DFT results

| Crystal | Symmetry | Case | Method | Remark | Computed bandgap energy [eV] | experimental value |
|---|---|---|---|---|---|---|
| hexagonal BaTiAs$_{2}$ | P6$_{3}$/mmc, no. 194 | - | GGA-PBEsol | - | 0.00 | - |
| gamma-magnesium orthogermanate | - | at 2.5 GPa | DD-RSH-CAM | - | 7.36 | Mg2GeO4 (spinel, Fd-3m): optical gap 5.1 eV (film, spectroscopic ellipsometry) |
| orthorhombic Nb$_{2}$TiN$_{3}$ | Immm, no. 71 | +3% biaxial strain in the (100) plane | LDA | - | 0.00 | - |
| cubic Fe$_{7}$Cu | Fm-3m, no. 225 | - | OFR2 | - | 0.00 | - |
| cubic Rb$_{2}$CsYF$_{6}$ | Fm-3m, no. 225 | - | LDA | - | 5.04 | - |
| tetragonal CdMg$_{4}$O$_{5}$ | I4/mmm, no. 139 | - | HSE | - | 2.96 | - |
| trigonal K$_{2}$LiTiCl$_{6}$ | P-3m1, no. 164 | - | GGA-PBEsol | - | 0.00 | - |
| monoclinic MgMn$_{2}$Hg$_{2}$Te$_{5}$ | Cm, no. 8 | on the lattice of MgCd2Hg2Te5 | PBEsol+DMFT | - | 0.93 | - |
| Zr4Ti2VBi | Amm2 | - | r2SCAN+SOC | - | 0.00 | - |
| orthorhombic-I hafnia | Pbca, no. 61 | +2% uniaxial strain along [100] | DD-r2SCANH | - | 6.50 | unstrained HfO2 (phase not stated): band gap 5.8 eV |
| tetragonal LaPt$_{2}$Ni | P4/mmm, no. 123 | - | r²SCAN | - | 0.00 | - |
| fergusonite LuNbO4 | C2/c | +4.5% biaxial strain in the (001) plane | HSE | - | 5.40 | - |
| orthorhombic Hf$_{2}$Ga$_{3}$ | Cmcm, no. 63 | - | GGA-PBEsol | - | 0.00 | - |
| cubic Ru$_{2}$FeAl | Fm-3m, no. 225 | +1.6% biaxial strain in the (110) plane, other dimensions held | PBEsol+DMFT | not the ground state | 0.00 | - |
| Ni4AgSe8 | F-43m | - | HLE17 | - | 0.00 | - |
| monoclinic TiPtAg$_{2}$ | P2$_{1}$/m, no. 11 | on the lattice of TiPtCo2 | r2SCAN+rVV10 | - | 0.00 | - |
| cubic HfRh$_{3}$B | Pm-3m, no. 221 | - | WC | - | 0.00 | - |
| monoclinic Lu$_{6}$CN$_{2}$ | C2/m, no. 12 | - | optB88-vdW | - | 0.00 | - |
| AsFCl2 | Cm, no. 8 | under an applied pressure of 1 GPa | PBE0 | - | 5.10 | - |
| trigonal ScAl$_{3}$B$_{2}$N$_{6}$ | P3m1, no. 156 | at 10 GPa | optB88-vdW | - | 2.17 | - |
| triclinic GaAlSTeSe | P1, no. 1 | P1 order with 71% unlike pairs | M06 | - | 3.54 | - |
| Sr2MgSe3 | Immm | - | M08-SO | - | 4.74 | - |
| cesium silver indium chloride double perovskite | Fm-3m, no. 225 | - | GW (G₀W₀@HSE06) | - | 3.12 | - |
| trigonal AgSnGaF$_{6}$ | P3, no. 143 | -1.5% biaxial strain in the (0001) plane | HLE17 | - | 4.91 | - |